First-principles data

Compound  Space group  Case  Functional  Remark  Result
Ruddlesden-Popper phase Ba4Zr3O10  -  (001) film, in-plane biaxial strain of -2%, space group No. 64 (Cmce), axes of the ideal parent RP cell, a ≤ b  DFT (PBEsol)  the same calculation in PBEsol on the r2SCAN+rVV10 structure missed its lab check; the Ruddlesden-Popper cell can't hold tilts that may lower it  high-frequency dielectric constant along a 4.76; high-frequency relative permittivity ε∞ in the b direction 4.76; ε∞ along c 4.80
reaction Ir(CO)2* → Ir(CO)* + CO* on Si-terminated IrSi(011) (axes b < a < c) precovered with 15.3 Si per nm²  -  surface cell area 1.57 nm²  harmonic transition-state theory on rev-vdW-DF2  this method missed its lab check on clean surfaces' barriers; the surface itself rearranges; the layer rearranges into a lower form than its reference; an adsorbed state may be short-lived; the barrier may be too high, as the path starts above the reactants' lowest state; the layer is metastable  log10 k_fwd (s⁻¹) at 200 °C 2.6; log10 k_fwd (s⁻¹) at 300 °C 4.3; log10 k_fwd (s⁻¹) at 400 °C 5.5; log10 of the reverse rate coefficient in s⁻¹ per surface site at 300 °C, for unit coverages of the reacting species 7.4
amorphous InZnO_x (In/Zn = 1/5)  -  Zn atom (bonded to 4 O; 3.41 Å from the defect) at an O vacancy (charge +2; the missing O was bonded to 2 In and 2 Zn; nearest metals Zn at 2.0 Å, In at 2.4 Å, Zn at 2.6 Å, In at 2.9 Å and Zn at 3.3 Å)  r2SCAN meta-GGA  not checked against measurements; a learned potential made the glass; without the cell's charged background, about 0.2 eV higher per unit of positive charge; with the core hole its sign may differ  initial-state Zn 1s core-level binding energy shift relative to the Zn average in the defect-free film -0.01 eV; change in the atom's initial-state Zn 1s binding energy on introducing the defect 0.10 eV
polar orthorhombic (Pca21) Hf0.5Zr0.5O2 with Na on 6.25% of the cation sites and compensating vacancies on 4.69% of the O sites  -  stress-free, one quasi-random Hf15Zr15Na2O61 cell, single domain, axis 1 the long one and 3 along the polarization as counted from fluorite  r2SCAN meta-GGA  not checked against measurements  piezoelectric constant e33 -0.47 C/m2; piezoelectric constant e31 0.66 C/m2; piezoelectric constant e32 -1.58 C/m2; piezoelectric constant e15 0.26 C/m2; piezoelectric constant e24 0.75 C/m2
the aqueous reaction Si(OH)2(CH3)(OSiH3) + S(O)2(OH)(OOH) → Si(OH)2(OCH3)(OSiH3) + H2SO4  -  undissociated molecules at 1 mol/L in pure water, no explicit solvent  ωB97M-V/SMD//B3LYP-D4  checked against only a few measurements  ΔG at 25 °C -349.0 kJ/mol; electronic energy difference ΔEel (products minus reactants) -355.1 kJ/mol
bilayer of GaSe-type Ga2SSe (S-Ga-Ga-Se from the bottom) on H-MoTe2 midway between AbA BccB and AbA CaaC stacking  -  bottom-up stacking notation, uppercase anions, strained into a commensurate 1×1 cell  rev-vdW-DF2  not checked against measurements  potential step ΔV (upper minus lower vacuum) 255.0 mV
silicon (Si)  -  Se–Au defect pair (Se_Si–Au_Si), charge +2, spin 1/2, about Cs symmetry, nucleus: Si with 3 Si at 2.32 to 2.35 Å and 1 Au at 2.41 Å, with the most spin  HSE06 hybrid DFT  the isotropic part lacks core polarization  isotropic ²⁹Si hyperfine parameter A_iso -68.9 MHz; ²⁹Si anisotropic HFCC A_aniso (A∥ = A_iso + 2A_aniso) -31.0 MHz
cobalt (Co)  Fm-3m  interstitial-interstitial C–O complex, supercell, N_sites = 108  r2SCAN meta-GGA  -  C–O separation in the most stable configuration found 2.58 Å
tetragonal P42/nmc ZrO2 with Nd substituting 6.25% of the cation sites and charge-compensating vacancies on 1.56% of the O sites  -  -2% biaxial strain relative to the polar phase's (111) plane, lowest-energy orientation for this phase, one Zr30Nd2O63 SQS cell  DFT (PBEsol)  not checked against measurements; 4f levels left out  calculated band gap (counting any defect levels) 4.0 eV
a free-standing (001) film of 6 cation layers cut from monoclinic (P21/c) ZrO2  -  2×1 cell, bare, doped with 1 Ge for Zr per 54 Å² cell, dopants in the second cation layer  LDA on r2SCAN+rVV10 geometries  not checked against measurements  Ge dissolution energy from rutile-phase GeO2, with monoclinic ZrO2 as by-product 0.479 eV per Ge; doping-induced change in the vacuum level difference (dopant-side surface minus opposite surface) 0.12 eV
AlN(10-10), with one NH2 on each top Al and one H on each top N  -  band of the Al-N stretch of NH2 bonded to Al and Hf (mixed with the antisymmetric Al-N stretch of NH bonded to three Al; one mode per cell) at the reacting site after the step N-H* + HfCl4 → N-HfCl3* + HCl, 0.9 nm² cell  r2SCAN+rVV10  noisy force constants; the product may have lower forms  harm. freq. 628 1/cm
missing N atom near the interface of a HfO2 film on GaN(0001)  -  1.5 Å into the GaN from interface 1, the Ga face, (0001), of GaN against HfO2, total charge +2, reaction: H in the N vacancy → the vacancy + H on a nearby anion  r2SCAN meta-GGA  one path at one site in one model; an end point may not be fully relaxed; the reactants have a lower arrangement; the products have a lower arrangement; only H's modes are counted; not checked against measurements  ZPE correction to the forward barrier (H) -0.048 eV; ZPE correction to Ea,fwd with D in place of H -0.034 eV; zero-point vibrational energy correction to the reverse activation barrier, ordinary hydrogen (¹H) -0.166 eV; ZPVE correction to the reverse reaction barrier with D -0.118 eV; zero-point energy contribution to ΔE of reaction, with hydrogen 0.118 eV; zero-point energy correction to the reaction energy, with deuterium 0.083 eV
amorphous In-Ga-Zn oxide (In:Ga:Zn = 1:2:1)  -  Ga atom (with a share of the trapped electrons; neighbours O at 1.85, 1.88 and 1.89 Å; nearest metal Ga at 2.47 Å; 1.59 Å from the defect) at an O vacancy (charge 0; the missing O was bonded to 1 In and 2 Ga; nearest metals Ga at 1.6 Å, Ga at 1.6 Å, In at 2.9 Å, Ga at 3.1 Å and Zn at 3.1 Å)  r2SCAN ΔSCF  not checked against measurements; a learned potential made the glass  Ga 2p XPS binding energy shift vs. the mean over Ga atoms in the defect-free film -0.67 eV
adsorbed Ti atom on free-standing monolayer 2H-MoS2 under 2% biaxial compressive strain  -  -  dielectric-dependent range-separated hybrid r2SCAN  the same atoms are lower as another defect; such values missed their lab check  transition level ε(+/0) measured from the VBM 1.76 eV; transition level ε(+/0) measured down from the CBM 1.25 eV; ε(+1/0) − E_vac -4.81 eV; transition level ε(0/-) measured from the VBM 2.65 eV; transition level ε(0/-) measured down from the CBM 0.36 eV; ε(0/-1) − E_vac -3.92 eV
lone aluminum adatom at a B step on Al(111) whose edge has germanium in every second site  -  -  transition-state theory on PBEsol with r2SCAN+rVV10's prefactor  the same calculation in r2SCAN+rVV10 missed its lab check on barriers; the adatom is metastable, as it's lower once it enters or rearranges the surface; the added element's arrangement is assumed  k_edge per path for hopping along the step foot (T = 25 °C) 3.2e+07 s⁻¹; k_edge per path for hopping along the step foot (T = 100 °C) 3.2e+08 s⁻¹; k_edge per path for hopping along the step foot (T = 250 °C) 4.5e+09 s⁻¹; k_edge per path for hopping along the step foot (T = 400 °C) 1.9e+10 s⁻¹
zinc telluride (ZnTe)  -  Ga-for-Zn substitution (Ga_Zn), charge +1, defect conc. 1E20 cm-3, w/o free-carrier scattering  r2SCAN + T-matrix and Boltzmann transport  this method missed its lab check on dopants that give free carriers  average phonon-defect relaxation rate 1/τ at 0.5 THz, mass mismatch only 0.00011 ns⁻¹; average phonon-defect relaxation rate 1/τ at 1 THz, mass mismatch only 0.0032 ns⁻¹; average phonon-defect relaxation rate 1/τ at 1.5 THz, mass mismatch only 0.057 ns⁻¹; average phonon-defect relaxation rate 1/τ at 2 THz, mass mismatch only 0.10 ns⁻¹
cubic strontium titanate  -  Al-for-Ti substitution (Al_Ti)  HSE06 hybrid DFT  the host's gap is unsure; not checked against measurements  transition level ε(+/-) measured from the VBM 0.62 eV; transition level ε(+/-) measured down from the CBM 2.71 eV
amorphous GaZnO_x (Ga/Zn = 1/1)  -  O atom (of a hydroxyl; neighbours Ga at 1.87 Å (which has 4 O), Zn at 2.00 Å (4 O); H at 0.966 Å; 0.97 Å from the defect) at interstitial H (charge +1; as a hydroxyl; nearest metals Ga at 2.4 Å, Zn at 2.6 Å, Ga at 3.2 Å, Zn at 3.4 Å and Zn at 3.6 Å), spectrum broadened by 1 eV, photon energies calibrated using the experimental ZnO peak  LAK with a full core hole on r2SCAN geometries  such values missed their lab check; a learned potential made the glass; includes a lasting rearrangement of the glass  photon energy at which the O K-edge absorption cross section first reaches 0.25 Mb 533.46 eV; spectral centroid Ec of the oxygen K-edge absorption in the range 528 to 548 eV 539.08 eV; photon energy at the only peak of the oxygen K-edge X-ray absorption spectrum 535.9 eV
amorphous In-Ga-Zn oxide (In:Ga:Zn = 1:1:4)  -  O atom (bonded to 1 In, 1 Ga and 2 Zn; 3.02 Å from the defect) at an O vacancy with one H 2.1 Å away (charge -1; as H on metal; the missing O was bonded to 1 Ga and 2 Zn; the metals nearest to the vacant site are Ga at 1.5 Å, Zn at 1.6 Å, Zn at 1.9 Å, Ga at 3.3 Å and Zn at 3.4 Å)  HSE06 on r2SCAN geometries  such values missed their lab check; a learned potential made the glass; it may ionize in a larger cell; metals trap two of the electrons, and in HSE06 such forms are almost never as stable as charge +1  electric quadrupole coupling constant C_Q of the O-17 nucleus -2.01 MHz
m-hafnium oxide  -  vacancy–Ba defect pair (V_O–Ba_Hf), charge +1, spin 1/2, on the O site with 3 Hf at a mean 2.08 Å, about C1 symmetry, nucleus: O with 2 Hf at 2.07 to 2.25 Å, 1 O at 2.31 Å and 1 Ba at 2.42 Å, with the most spin  HSE06 hybrid DFT  this charge is never the stable one  isotropic ¹⁷O hyperfine constant A_iso -58.7 MHz; ¹⁷O anisotropic HFCC A_aniso (A∥ = A_iso + 2A_aniso) -108 MHz; ¹⁷O NQCC -12.1 MHz; electric field gradient asymmetry parameter 0.09; site spin magnetisation (Voronoi-cell integration) 0.695 electrons; integrated s spin density inside the atomic PAW sphere 0.012 electrons
reaction tmeda* → CH3N(CH2)CH2CH2N(CH3)CH3* + H* on Al-terminated Ni2Al3(10-11)  -  tmeda: tetramethylethylenediamine  harmonic transition-state theory on r2SCAN+rVV10//rev-vdW-DF2  the same calculation in rev-vdW-DF2 missed its lab check on barriers  log10 k_fwd (s⁻¹) at 200 °C 0.4; log10 k_fwd (s⁻¹) at 300 °C 2.6; log10 k_fwd (s⁻¹) at 400 °C 4.1; log10 of the reverse rate coefficient in s⁻¹ per surface site at 300 °C, for unit coverages of the reacting species -3.6; log10 of the fraction of gas-phase collisions with the surface that lead to reaction at 300 °C -2.1
shorted MIM capacitor with a wurtzite Al0.67Sc0.33N(0001) dielectric and Pt(111) electrodes  -  8 cation planes, zigzag-chain alloy, strained fcc platinum electrodes, atomically sharp interfaces, single domain, Al interlayer substituting the first metal plane of the top electrode, polarization pointing away from the top electrode  r2SCAN+rVV10  not checked against measurements; an electrode reconstructed  bulk-normalized out-of-plane polarization at the film's midplane 101 %
Cl2 + clean bixbyite Y2O3(111) system  -  molecularly adsorbed at 0.52 per nm²  rev-vdW-DF2//r2SCAN+rVV10  not checked against measurements; at best metastable, as a reacted form is lower in r2SCAN+rVV10  ΔE_ads (negative means binding) -0.96 eV
HCO on F-precovered Rh(111) (9.9 F/nm²)  -  surface cell area 1.01 nm²  RPBE//rev-vdW-DF2  the same calculation in rev-vdW-DF2 missed its lab check on clean surfaces; an adsorbed state may be short-lived  ΔE_ads relative to the clean surface (positive = weaker adsorption) 0.46 eV
reaction Al(CH3)2ClI* → Al(CH3)2I* + Cl* on Al-terminated D023-ZrAl3(110)  -  -  optB88-vdW//rev-vdW-DF2  this method puts whole depositions too far uphill  surface reaction energy ΔE, each adsorbate in its own cell -0.17 eV
beta-gallium oxide  -  Ca–Be defect pair (Ca_Ga–Be_Ga), charge -1, at a 4-fold site of Ga and a 6-fold site of Ga, C1 symmetry, atom: the defect's Be, with 4 O as neighbours  r2SCAN meta-GGA  -  largest eigenvalue of the on-site force-constant matrix (all other atoms held fixed) 14.4 eV/Å²; middle eigenvalue of the on-site force-constant matrix with all other atoms held fixed 12.9 eV/Å²; on-site force constant along the softest direction (all other atoms fixed) 8.85 eV/Å²
orthorhombic (Pca2_1) ZrO2(001) ferroelectric capacitor with Mo(110) electrodes at zero bias  -  8 cation planes thick, bcc Mo strained to fit the film, abrupt single-domain model, polarization counted from cubic fluorite, with 1/2 N added for each outermost cation at its top interface, polarized toward the top interface  r2SCAN+rVV10  the same calculation in HSE06 missed its lab check  n-type Schottky barrier with polarisation pointing away from the interface 1.37 eV; Φn (P pointing toward the interface) 0.83 eV; hole Schottky barrier height with polarization pointing away from the interface 3.07 eV; p-type SBH (polarization into the interface) 3.60 eV
the aqueous equilibrium [Ba(H3SiO4)(H2O)8]⁺ ⇌ [Ba(H2SiO4)(H2O)8] + H⁺  -  ligand, in any protonation state: silicate  PBE0-D3(BJ)/SMD//B3LYP-D4 with no outer waters and a literature proton hydration energy  the same calculation in ωB97M-V/SMD missed its lab check; the method's mean absolute error on like measurements is 4.1 log units  acid dissociation constant (pKa) at 25 °C 16.9
4H-SiC  P63mc  Re on Si's site, 4H polytype, charge 0, spin 1/2, on the hexagonal site of Si, about Cs symmetry, nucleus: Si with 4 C at 1.88 to 1.90 Å, 3.12 Å from the atom with the most spin, mean of 2 alike  HSE06 hybrid DFT  a mean over unlike nuclei or directions; the isotropic part lacks core polarization  smallest-magnitude principal value of the ²⁹Si hyperfine tensor -8.65 MHz; ²⁹Si A-tensor principal component of second-largest magnitude -9.40 MHz; largest-magnitude principal value of the ²⁹Si hyperfine tensor -13.0 MHz
amorphous GaZnO_x (Ga/Zn = 1/2)  -  Ga atom (bonded to 4 O; 3.34 Å from the defect) at interstitial H (charge -1; as a hydroxyl; nearest metals Ga at 2.4 Å, Ga at 2.6 Å, Zn at 2.6 Å, Zn at 2.8 Å and Zn at 3.0 Å)  r2SCAN meta-GGA  not checked against measurements; a learned potential made the glass; metals trap two of the electrons, and in HSE06 such forms are almost never as stable as charge +1; without the cell's charged background, about 0.2 eV higher per unit of positive charge; with the core hole its sign may differ  initial-state Ga 1s core-level binding energy shift relative to the Ga average in the defect-free film 0.13 eV; change in the atom's initial-state Ga 1s binding energy on introducing the defect -0.35 eV
WOCl4* + H* → WOCl3* + HCl* step on Si-terminated WSi2(112) (tetragonal phase) at 7.2 nm⁻² H precoverage  -  surface cell area 1.24 nm²  r2SCAN+rVV10//rev-vdW-DF2  the same calculation in rev-vdW-DF2 missed its lab check on clean surfaces' barriers; the barrier may be too high, as the path starts above the reactants' lowest state; the layer rearranges into a higher form than its reference, and a lower one may exist; the clean surface's value is doubtful; the barrier may be too low, as DFT didn't follow the whole path; the clean surface was searched harder than the layer; DFT didn't follow the whole path; further bonds break past the saddle  transition-state destabilization relative to the clean surface, both energies referenced to the gas (positive = less stable) 1.00 eV
gaseous BCl3(py)  -  name: trichloro(pyridine)boron  CCSD(T)//ωB97X-D3(BJ)  not checked against measurements  vertical ionization energy 10.15 eV; adiabatic ionisation energy 9.57 eV; EA_vert 0.88 eV; AEA 1.34 eV; vertical photodetachment energy of the anion 1.55 eV